| Formula | Symmetry | System | Functional | Remark | CBM depth below vacuum [eV] | lab value |
|---|---|---|---|---|---|---|
| SnSi2(1 0 0) | I-4m2 | 6.1 Å film, hydrogen-capped | DFT-LDA | - | 3.80 | - |
| In3PAsSb(0 1 0) | Imm2 | 6.5 Å film | GGA-PBEsol | - | 4.61 | - |
| zinc-blende GaBi | F-43m | (110) surface, 9.0 Å film | GGA-PBEsol | - | 3.99 | - |
| BiSbSe3 | R3m | sheet, 1 layer | r2SCAN+D4 | doubtful | 4.84 | - |
| Y2Te2S | - | neutral sulfur-on-tellurium antisite (STe) in a sheet, 35-atom cell | GGA-PBE | - | 4.94 | - |
| ScAl5N6(0 1 0) | C2/m | 13.2 Å film | GGA-PBEsol | - | 3.79 | - |
| GeBiScTe4 | - | neutral vacancy on the tellurium sublattice (VTe) (next to 3 Ge and 3 Sc) in a sheet, 28-atom cell | GGA-PBEsol | doubtful | 4.63 | - |
| rhombohedral BiAlO3(11-20) | R3c | 10.8 Å film | GGA-PBEsol | - | 3.47 | - |
| InGaSb2(11-20) | P3m1 | 4.5 Å film | SCAN | - | 3.77 | - |
| TiSiO4 | Cmmm | (100) surface, 9.4 Å film | GGA-PBE | - | 6.72 | - |
| orthorhombic BaI2(0 0 1) | Pnma | 16.3 Å film | HSE06@PBE | - | 2.00 | - |
| CdPbSeTe | P3m1 | (11-20) surface, 11.6 Å film | LAK | - | 3.46 | - |
| Hg2SeTe(11-20) | P3m1 | 8.9 Å film | PBE+D3(BJ) | - | 4.18 | - |
| GeSiO4 | C2221 | (110) surface, 14.9 Å film | GGA-PBEsol | - | 4.09 | - |
| chalcopyrite CuAlS2(1 1 0) | I-42d | 5.7 Å film | GGA-PBEsol | - | 4.58 | - |
| GeHfO4(1 0 0) | Cmmm | 6.6 Å film | HSE06@PBE | - | 6.04 | - |
| Bi2InSbS2Te4 | Pm | 2D slab, 1 layer | vdW-DF-cx | doubtful | 4.52 | - |
| W3MoS6Se2 | Cm | 2D slab, 1 layer | HSE03 | doubtful | 3.95 | - |
| BN | - | 2D slab, under +1.6% of biaxial strain in its plane | GGA-PBE | - | 1.30 | - |
| Al5In3Ga4Te2Se10 | - | 2D slab | PBE+D4 | doubtful | 3.82 | - |
| zinc-blende AlAs | F-43m | (110) surface, 10.1 Å film | GGA-PBE | - | 4.50 | AlAs (F-43m): electron affinity 3.5 eV (300 K) |
| trirutile MgSb2O6(1 0 0) | - | 7.0 Å film | GGA-PBE | - | 6.23 | - |
| MoSSe | - | 2D slab | BLYP | - | 3.89 | - |
| 4H-Ge(0001) | P63/mmc | 19.7 Å film, hydrogen-capped | r2SCAN meta-GGA | - | 4.01 | - |
| MoWS4 | - | neutral vacancy on the sulfur sublattice (VS) (next to 1 Mo and 2 W) in a sheet, 36-atom cell | GGA-PBE | - | 4.55 | - |
| TaVO5 | P21/m | (010) surface, 3.7 Å film | HSE06 hybrid DFT | - | 4.61 | - |
| rutile-type ZrO2(1 0 0) | P42/mnm | 7.4 Å film | r2SCAN meta-GGA | - | 3.81 | ZrO2 (phase not stated): electron affinity 2.4 eV |
| NaBiF4(11-20) | R-3m | 6.0 Å film | HSE06@PBE | - | 2.14 | - |
| GaIn3As4(11-20) | R3m | 6.5 Å film | GGA-PBE | - | 4.43 | - |
| AgPS3(1 1 0) | C2/m | 22.6 Å film | PBE0@PBE | - | 3.53 | - |
| GaTe | - | 2D slab | MS2 | - | 3.77 | - |
| GeTiO3 | - | lithium atom occupying a germanium lattice site (LiGe) in a sheet, 1 in 6 | GGA-PBEsol | doubtful | 4.94 | - |